OF2 (Fm-3m) was studied in rev-vdW-DF2, where its heat of formation equals 1.14 eV atom⁻¹.